DFT results

| crystal | space group | system | theory | remark | result |
|---|---|---|---|---|---|
| NbSCl₂ | #5 | - | r²SCAN+rVV10 | - | formation energy per atom -1.33 eV atom⁻¹ |
| ZrBeSiAs | #129 | - | r2SCAN | - | density 5.39 g/cm^3; energy above the convex hull of competing phases 205 meV/atom; crystal binding energy relative to isolated atoms 4.77 eV atom⁻¹; density of states at the Fermi level 0.35 per eV per atom |
| RbHg₂PBr₂ | #115 | - | r²SCAN+rVV10 | - | theoretical bandgap energy 1.36 eV |
| La4OsI4 | C2/c | - | r2SCAN | - | formation energy per atom -1.21 eV atom⁻¹ |
| Sr₂PtTiO₆ | #87 | - | r2SCAN | - | cell volume per atom 12.1 Å3/atom |
| Hf₃TcNi₂Sb₃ | #156 | - | r2SCAN | - | formation energy per atom -0.56 eV atom⁻¹ |
| Au2Zn2Sn | I4/mmm | - | PBEsol | - | magnetic moment 0.00 μB per atom |
| SnS | #186 | gap: own, wavelength: 589, thickness: 500 | r²SCAN+rVV10 with independent particles and r²SCAN+rVV10's gap, where absorption reaches 1 per μm | by direct transitions alone, 0.41 eV above the indirect gap | E(α = 1 μm⁻¹) 0.96 eV |
| PbGe₂Se₂S | #40 | - | HSE06 | - | theoretical minimum vertical gap between the valence and conduction bands 1.20 eV |
| CdSb₂Br₂ | #166 | - | rev-vdW-DF2 | - | formation energy per atom -0.47 eV atom⁻¹ |
| Zr₃CdAl | #65 | - | r²SCAN with the coupling to phonons | - | electronic heat capacity coefficient γel (r2SCAN functional) 17.55 mJ/(mol K²) |
| thortveitite-type Mg₂As₂O₇ | #12 | - | r2SCAN | - | effective hole mass mh* along the direction of largest mass 4.23 m_0; energy separation to the next band at the valence band maximum 0.38 eV; smallest splitting between the lowest and next conduction bands near the conduction band minimum 3.40 eV; minimum VB1–VB2 splitting over states near the VBM 0.11 eV; abs(Ec↑ − Ec↓) 0.00 eV; magnitude of the exchange splitting of the valence band edge 0.00 eV |
| B2 MgAg | #221 | - | r²SCAN, for the best-conducting or the mean polarisation | - | lowest plasmon energy for the most conductive or the average polarisation 8.05 eV |
| SmThB4C4 | P4/m | - | r2SCAN | - | density 7.18 g/cm^3; energy above the convex hull of competing phases 15 meV/atom; density of states at the Fermi level 0.24 per eV per atom |
| In(NH₃)₂F₃ | #12 | - | r²SCAN+rVV10 | - | density 3.10 g/cm^3; energy above the convex hull of competing phases -8 meV/atom; crystal binding energy relative to isolated atoms 3.68 eV atom⁻¹ |
| CaWN₃ | #1 | - | r2SCAN | - | density 6.54 g/cm^3; energy above the convex hull of competing phases 88 meV/atom; crystal binding energy relative to isolated atoms 5.70 eV atom⁻¹ |
| PbNiF₈ | #148 | - | HSE06 | - | theoretical bandgap energy 3.26 eV |
| Sr(SCN)₂ | #12 | - | r2SCAN | - | static εr 7.3 |
| Cd₃SnSe₅ | #21 | - | r²SCAN+rVV10 | - | average electron effective mass 0.15 m_0 |
| BiSbO3 | Pna21 | - | PBEsol | - | formation energy per atom -1.29 eV atom⁻¹ |
| La₃GaN | #167 | - | r2SCAN | - | magnetic moment 0.00 μB per atom |
| Pd₆Si₂P | #189 | - | r2SCAN | - | flat-surface solar absorptance 44 %; −ε′/ε″ (532 nm) 0.25; R at 532 nm 59 %; visible light transmittance of a film 10 nm thick 19 %; reflectance contrast between polarisations at 532 nm 3 points |
| LiMgTl₂ | #225 | wavelength: 250, thickness: 10 | PBEsol, from the optical spectrum | - | intraband plasma frequency 9.15 eV |
| Ba₂Sr₂Sn₃Si | #44 | - | linear response in r²SCAN | - | EPC constant λ calculated with r2SCAN 0.18 |